Computed values

CuSe [C2/m]
functional: HSE06
density of electronic states g(E) within roughly 0.2 eV on either side of the Fermi level: 0.267 states/eV per atom
avg. Fermi velocity v<sub>F</sub>: 6.467 10⁵ m/s

Se<sub>3</sub>Sn<sub>2</sub> [R-3m]
functional: LDA
density of electronic states g(E) within roughly 0.2 eV on either side of the Fermi level: 0.371 states/eV per atom